We ran r²SCAN on BW4 (Pmmm, no. 47) and found that its density ρ is 17.48 g cm⁻³, its energy above the lowest-energy combination of other phases is 141 meV/atom, its E_coh per atom is 7.63 eV per atom and its electronic DOS g(EF) is 0.35 per eV per atom.